formula  case  method  remark  result
SiH₃ adsorbed on the silicon-terminated (112) face of tetragonal WSi₂ already covered with 14.5 oxygen atoms per square nanometer  surface cell area 1.24 nm²  rev-vdW-DF2  the surface itself rearranges; the layer has a lower arrangement that the search missed; may include a further rebuilding of the surface  net Bader charge on the adsorbate 0.11 e; work function change on adsorption -0.10 eV; highest harmonic wavenumber of the adsorbate 2173 cm-1
OH on Cp-precovered Ir(211) (1.6 Cp/nm²)  surface cell area 1.82 nm²  rev-vdW-DF2  -  net Bader charge on the adsorbate -0.43 e; work function change on adsorption -0.02 eV; highest harmonic wavenumber of the adsorbate 3578 cm-1
NiCl₂ on NiSi₂(111) with Si termination and an H precoverage of 7.8 per nm²  surface cell area 1.15 nm²  rev-vdW-DF2  the layer rearranges into a higher form than its reference, and a lower one may exist; it may split as it lands  net Bader charge on the adsorbate -1.14 e; work function change on adsorption 0.32 eV; highest harmonic wavenumber of the adsorbate 276 cm-1
Rh* on Rh(111) in the presence of 6.0 preadsorbed P* per nm²  surface cell area 1.01 nm²  rev-vdW-DF2  the surface itself rearranges  net Bader charge on the adsorbate -0.01 e; work function change on adsorption -0.12 eV; highest harmonic wavenumber of the adsorbate 163 cm-1
SiH₂Cl adsorbed on the silicon-terminated (112) face of tetragonal MoSi₂ already covered with 6.5 bromine atoms per square nanometer  surface cell area 1.24 nm²  rev-vdW-DF2  the surface itself rearranges; the layer rearranges into a higher form than its reference, and a lower one may exist; the layer has a lower arrangement that the search missed  net Bader charge on the adsorbate 0.02 e; work function change on adsorption -0.23 eV; highest harmonic wavenumber of the adsorbate 2194 cm-1
H2O adsorbed on Mo(321) precovered with 6.3 Br per nm²  1.11 nm² cell  rev-vdW-DF2  -  net Bader charge on the adsorbate -0.03 e; work function change on adsorption -0.12 eV; highest harmonic wavenumber of the adsorbate 3559 cm-1
Al(N(CH₃)₂)3I adsorbate on the Al-terminated ZrAl₃(110) surface (D0₂₃ structure)  -  rev-vdW-DF2  -  net Bader charge on the adsorbate -0.96 e; work function change on adsorption (one adsorbate per 2.45 nm²) -0.31 eV; highest harmonic wavenumber of the adsorbate 3025 cm-1
Al(N(CH3)2)3 adsorbed on Al/Sc-terminated Al3Sc(111) precovered with 10.3 Sc per nm²  surface cell area 2.03 nm²  rev-vdW-DF2  the surface itself rearranges  net Bader charge on the adsorbate -1.54 e; work function change on adsorption -0.61 eV; highest harmonic wavenumber of the adsorbate 3042 cm-1